K₄EuMgTe₄ [I222, No. 23] / DFT-PBE / ρ_calc: 3.29 g/cm^3 / energy above the lowest-energy combination of other phases: 61 meV per atom / atomisation energy per atom: 2.77 eV per atom
CoPdCl4 [P2/m] / r²SCAN+U / computed band gap: 1.13 eV
beryllium metaphosphate (BeP₂O₆) [P6₁, No. 169] / DD-r²SCANH / excess of the smallest direct bandgap over the fundamental bandgap at the DD-r2SCANH level: 0.10 eV
Li₃CeAs₂ [P3̄m1, No. 164] / DFT-r2SCAN / ΔE_f: -1.15 eV per atom
Cs4Ge3Br12 [R-3m] / r²SCAN+rVV10 / ΔE_f: -1.28 eV per atom
AcTiO₃ [Pm3̄m, No. 221] / DFT-r2SCAN / maximum local moment m_max: 0.33 μB / saturation magnetization: 0.00 T / modulus of the electron spin polarization P(E_F): 0.0 % / ferromagnetic stabilization energy relative to the lowest competing magnetic order: -8 meV per magnetic atom
CaPdF₄ [I4/mcm, No. 140] / DFT-HSE06 / computed band gap: 3.49 eV
Li₂CoTiO₄ [P2/c, No. 13] / r²SCAN+U / ρ_calc: 4.20 g/cm^3 / energy above the lowest-energy combination of other phases: 17 meV per atom